AM05 gives the (100) facet of F5K2NaOTi [I4mm] (11.7 Å slab) (remark: doubtful: it includes the strain energy of another functional's geometry) a surface energy of 0.40 J/m². HSE06 predicts that the (010) facet of AlAs2In2Sb [Cm] (6.5 Å slab) has a surface energy of 0.57 J/m². r²SCAN gives the (10-11) surface of IrPt [R-3m] (9.5 Å film) a surface energy of 2.22 J/m². GGA-PBEsol predicts that the (10-10) surface of Au5CuSn6 [P-31m] (12.9 Å film) has a surface energy of 0.77 J/m².